Computed values

[LDA on r2SCAN+rVV10 geometries] freestanding Hf0.5Zr0.5O2 membrane with (001) faces and 6 cation layers, derived from the polar oIII polymorph (Pca2_1), polar axis c, Hf and Zr in alternate planes, 1×2 cell, with 2 × (OH⁻ added on the positive face and H⁺ added on the negative face), doped with 2 Y for Hf and 1 O vacancy per 53 Å² cell, dopants in the outermost cation layer at the polarization's positive face (remark: the same calculation in r2SCAN+rVV10 missed its lab check; includes a lasting rearrangement of the host; the doped film is only metastable with the dopants in the middle; includes a lasting rearrangement of the host with the dopants in the middle): segregation energy of Y dopants from mid-film sites (negative if energetically favourable) = -0.200 eV per Y
[one-shot HSE06 on r2SCAN+rVV10 orbitals and geometries] a free-standing (100) film of 6 cation layers cut from polar orthorhombic (Pca21) HfO2, polar axis c, 1×2 cell, bare, doped with 2 Y for Hf and 1 O vacancy per 51 Å² cell, dopants in the outermost cation layer (remark: the same calculation in r2SCAN+rVV10 missed its lab check; the doped film is only metastable; the doped film is only metastable with the dopants in the middle): segregation energy of Y dopants from mid-film sites (negative if energetically favourable) = -0.520 eV per Y
[one-shot HSE06 on r2SCAN+rVV10 orbitals and geometries] a free-standing (100) film of 6 cation layers cut from polar orthorhombic (Pca21) ZrO2, polar axis c, 1×2 cell, bare, doped with 2 Y for Zr and 1 O vacancy per 51 Å² cell, dopants in the second cation layer (remark: the same calculation in r2SCAN+rVV10 missed its lab check; the doped film is only metastable; the doped film is only metastable with the dopants in the middle): segregation energy of Y dopants from mid-film sites (negative if energetically favourable) = -0.103 eV per Y